Simulation summary

## Zr-Pb compound ZrPb (Fm-3m)
r2SCAN+rVV10 results
net moment: 0.00 μB per atom